DFT results

crystal  symmetry  case  functional  result
Mg2MoSe3  P-1  -  r2SCAN+rVV10  crystallographic density Dx 5.19 g/cm^3; signed distance to the hull of all other phases (positive above) 29 meV/atom; cohesive energy 4.10 eV per atom
orthorhombic Zr2AlSb2  No. 71  -  r2SCAN+rVV10  crystallographic density Dx 6.78 g/cm^3; signed distance to the hull of all other phases (positive above) 156 meV/atom; cohesive energy 4.83 eV per atom; electronic DOS g(EF) 0.52 per eV per atom
triclinic Li3NbO4  No. 2  -  r2SCAN  crystallographic density Dx 3.32 g/cm^3; signed distance to the hull of all other phases (positive above) 67 meV/atom; cohesive energy 5.38 eV per atom
monoclinic In4WO5  No. 13  -  r2SCAN  crystallographic density Dx 7.45 g/cm^3; signed distance to the hull of all other phases (positive above) 46 meV/atom; cohesive energy 4.69 eV per atom; electronic DOS g(EF) 0.13 per eV per atom
monoclinic Hf3Te5  No. 12  -  r2SCAN+rVV10  crystallographic density Dx 8.53 g/cm^3; signed distance to the hull of all other phases (positive above) 4 meV/atom; cohesive energy 5.01 eV per atom; electronic DOS g(EF) 0.46 per eV per atom
monoclinic SrCuScF6  No. 12  -  r2SCAN  crystallographic density Dx 3.39 g/cm^3; signed distance to the hull of all other phases (positive above) 142 meV/atom; cohesive energy 5.15 eV per atom
hexagonal W3SiN6  No. 187  -  r2SCAN  crystallographic density Dx 9.85 g/cm^3; signed distance to the hull of all other phases (positive above) 113 meV/atom; cohesive energy 6.36 eV per atom; electronic DOS g(EF) 0.13 per eV per atom
monoclinic La2MgPtSe5  No. 14  -  r2SCAN+rVV10  crystallographic density Dx 6.77 g/cm^3; signed distance to the hull of all other phases (positive above) 68 meV/atom; cohesive energy 4.98 eV per atom
orthorhombic LiNi2Fe2ScO4(BO3)2  No. 55  -  r2SCAN+U  crystallographic density Dx 4.39 g/cm^3
Ni2MoS5  C2/m  -  r2SCAN+rVV10  crystallographic density Dx 4.78 g/cm^3; signed distance to the hull of all other phases (positive above) 152 meV/atom; cohesive energy 4.43 eV per atom; electronic DOS g(EF) 0.35 per eV per atom
monoclinic Sc2HfN  No. 12  -  r2SCAN  crystallographic density Dx 6.78 g/cm^3; signed distance to the hull of all other phases (positive above) 23 meV/atom; cohesive energy 5.88 eV per atom; electronic DOS g(EF) 0.52 per eV per atom
hexagonal Mo5N6  No. 193  -  r2SCAN  crystallographic density Dx 8.16 g/cm^3; cohesive energy 5.64 eV per atom; electronic DOS g(EF) 0.051 per eV per atom
tetragonal Cu3FeIn2Te6  No. 115  -  r2SCAN+rVV10  crystallographic density Dx 6.03 g/cm^3; signed distance to the hull of all other phases (positive above) 34 meV/atom; cohesive energy 3.35 eV per atom
orthorhombic PdSiS3  No. 55  spin polarisation off  rev-vdW-DF2  crystallographic density Dx 3.63 g/cm^3
ScZrFe3Ge  P63mc  -  r2SCAN  crystallographic density Dx 6.95 g/cm^3; signed distance to the hull of all other phases (positive above) 50 meV/atom; cohesive energy 4.99 eV per atom; electronic DOS g(EF) 0.53 per eV per atom
trigonal Bi2Ni2S5  No. 147  -  r2SCAN+rVV10  crystallographic density Dx 5.94 g/cm^3; signed distance to the hull of all other phases (positive above) 108 meV/atom; cohesive energy 3.74 eV per atom
triclinic EuYBiAuO6  No. 2  -  r2SCAN  crystallographic density Dx 8.59 g/cm^3; signed distance to the hull of all other phases (positive above) 33 meV/atom; cohesive energy 5.06 eV per atom; electronic DOS g(EF) 0.17 per eV per atom
monoclinic Zr3O7  No. 7  -  r2SCAN+rVV10  crystallographic density Dx 5.32 g/cm^3; signed distance to the hull of all other phases (positive above) 63 meV/atom; cohesive energy 7.15 eV per atom
monoclinic SrGa2Sn3  No. 12  -  r2SCAN  crystallographic density Dx 5.63 g/cm^3; signed distance to the hull of all other phases (positive above) 66 meV/atom; cohesive energy 3.16 eV per atom; electronic DOS g(EF) 0.11 per eV per atom
TaMoO  Pmn21  -  r2SCAN  crystallographic density Dx 11.84 g/cm^3; signed distance to the hull of all other phases (positive above) 249 meV/atom; cohesive energy 6.77 eV per atom; electronic DOS g(EF) 0.48 per eV per atom
PtHg  P4/mmm  -  r2SCAN  crystallographic density Dx 18.67 g/cm^3; signed distance to the hull of all other phases (positive above) 84 meV/atom; cohesive energy 3.08 eV per atom; electronic DOS g(EF) 0.24 per eV per atom
monoclinic Y2Mn2O5  No. 12  -  r2SCAN+U  crystallographic density Dx 4.67 g/cm^3; signed distance to the hull of all other phases (positive above) 80 meV/atom
orthorhombic Mo4RhB4  No. 47  -  r2SCAN  crystallographic density Dx 8.63 g/cm^3; signed distance to the hull of all other phases (positive above) 192 meV/atom; cohesive energy 6.16 eV per atom; electronic DOS g(EF) 0.41 per eV per atom
trigonal SrMgSi2F12  No. 147  -  r2SCAN  crystallographic density Dx 3.41 g/cm^3; signed distance to the hull of all other phases (positive above) 24 meV/atom; cohesive energy 5.12 eV per atom
monoclinic Ba2Sr(BO3)2  No. 12  -  r2SCAN  crystallographic density Dx 4.93 g/cm^3; signed distance to the hull of all other phases (positive above) -2 meV/atom; cohesive energy 6.26 eV per atom
MnSi2O5  C2/c  -  r2SCAN+U  crystallographic density Dx 4.08 g/cm^3; signed distance to the hull of all other phases (positive above) 73 meV/atom
triclinic Ba2CuTaTe5  No. 2  -  r2SCAN  crystallographic density Dx 6.21 g/cm^3; signed distance to the hull of all other phases (positive above) 77 meV/atom; cohesive energy 4.09 eV per atom; electronic DOS g(EF) 0.25 per eV per atom
hexagonal V2Au3P3  No. 187  -  r2SCAN+rVV10  crystallographic density Dx 10.51 g/cm^3; signed distance to the hull of all other phases (positive above) 113 meV/atom; cohesive energy 4.38 eV per atom; electronic DOS g(EF) 0.38 per eV per atom
Ru3Si  I-4  -  r2SCAN  crystallographic density Dx 10.32 g/cm^3; signed distance to the hull of all other phases (positive above) 96 meV/atom; cohesive energy 6.12 eV per atom; electronic DOS g(EF) 0.76 per eV per atom
YNiPt  Imma  -  r2SCAN  crystallographic density Dx 11.26 g/cm^3; signed distance to the hull of all other phases (positive above) 54 meV/atom; cohesive energy 5.68 eV per atom; electronic DOS g(EF) 0.44 per eV per atom
trigonal AlSiCN  No. 156  -  r2SCAN  crystallographic density Dx 3.17 g/cm^3; cohesive energy 5.63 eV per atom
MgB4N4  P-3m1  -  r2SCAN  crystallographic density Dx 3.43 g/cm^3; signed distance to the hull of all other phases (positive above) 331 meV/atom; cohesive energy 5.97 eV per atom